First-principles data

According to BEEF-vdW (Quantum ESPRESSO), chemisorbed oxygen on Ag(111) with +2% lattice strain has a O adsorption energy at 1/4 ML of -0.301 eV and a change in work function at 1/4 ML of 1.22 eV.

At the the mean of r²SCAN and BEEF-vdW level, chemisorbed oxygen on Au(111) with +3% lattice strain shows a O adsorption energy at 1/4 ML of -0.316 eV, a O adsorption energy from 1/4 to 1/2 ML of 0.39 eV, a O adsorption energy from 1/2 to 1 ML of 1.55 eV, a change in work function at 1/4 ML of 0.68 eV, a upright O vibration at 1/4 ML of 325 cm⁻¹ and an energy of swapping the top two layers under oxygen of 0.00 eV/atom.

According to PET-MAD (a learned potential), the -4.9%-strained Re(1 ML)/Ta(110) surface with adsorbed oxygen has a O adsorption energy at 1/4 ML of -4.55 eV, a O adsorption energy from 1/4 to 1/2 ML of -4.16 eV, a O adsorption energy from 1/2 to 1 ML of -3.43 eV and a upright O vibration at 1/4 ML of 485 cm⁻¹.

At the PET-MAD (a learned potential) level, oxygen adsorbed on -4.5%-strained Y(0001) with a subsurface Pb layer shows a O adsorption energy at 1/4 ML of -7.63 eV, a O adsorption energy from 1/4 to 1/2 ML of -7.53 eV, a O adsorption energy from 1/2 to 1 ML of -7.53 eV and a upright O vibration at 1/4 ML of 347 cm⁻¹.

According to HSE06 (VASP), chemisorbed oxygen on Y(0001) has a O adsorption energy at 1/4 ML of -6.59 eV, a O adsorption energy from 1/4 to 1/2 ML of -6.52 eV, a O adsorption energy from 1/2 to 1 ML of -6.42 eV and a change in work function at 1/4 ML of 0.01 eV.

At the HSE06 (our DFT code, free layers: 2, layers: 4) level, chemisorbed oxygen on Sc(0001) with +1.4% lattice strain shows a O adsorption energy at 1/4 ML of -6.89 eV, a O adsorption energy from 1/4 to 1/2 ML of -6.76 eV, a O adsorption energy from 1/2 to 1 ML of -6.54 eV and a change in work function at 1/4 ML of -0.16 eV.

At the r²SCAN (VASP, four layers) level, chemisorbed oxygen on Ir(111) shows a O adsorption energy at 1/4 ML of -1.69 eV, a O adsorption energy from 1/4 to 1/2 ML of -1.41 eV, a O adsorption energy from 1/2 to 1 ML of -0.406 eV and a change in work function at 1/4 ML of 0.21 eV.

At the the mean of r²SCAN and BEEF-vdW level, chemisorbed O on 1 ML of Ir on Os-covered Ru(0001) strained by -3.5% shows a O adsorption energy at 1/4 ML of -1.28 eV, a O adsorption energy from 1/4 to 1/2 ML of -0.906 eV, a change in work function at 1/4 ML of 0.52 eV, a upright O vibration at 1/4 ML of 522 cm⁻¹ and an energy of swapping the top two layers under oxygen of -0.22 eV/atom.